Computed values

monoclinic V3MgO8 (space group C2/c, #15) / HSE06 / maximum absolute site-projected moment within V spheres 0.71 Bohr magnetons / maximum absolute site-projected moment within O spheres 0.10 Bohr magnetons
orthorhombic O2Zn2F5 (space group Cmmm, #65) / HSE06 / maximum absolute site-projected moment within O spheres 0.29 Bohr magnetons
rhombohedral Mn2MgAg2O6 (space group R-3, #148) / HSE06 / maximum absolute site-projected moment within Mn spheres 2.69 Bohr magnetons
monoclinic SnCr2RbO8 (space group C2/m, #12) / HSE06 / maximum absolute site-projected moment within Cr spheres 0.45 Bohr magnetons
NaCuNiF6 (space group P-31c) / HSE06 / maximum absolute site-projected moment within Ni spheres 1.77 Bohr magnetons / maximum absolute site-projected moment within Cu spheres 1.28 Bohr magnetons / maximum absolute site-projected moment within F spheres 0.15 Bohr magnetons
trigonal TaTiCrO6 (space group P-31c, #163) / HSE06 / maximum absolute site-projected moment within Cr spheres 2.52 Bohr magnetons
monoclinic V3P4O16 (space group P21/c, #14) / HSE06 / maximum absolute site-projected moment within V spheres 0.80 Bohr magnetons
MnGe5Cl12 (space group C2/m) / HSE06 / maximum absolute site-projected moment within Mn spheres 4.51 Bohr magnetons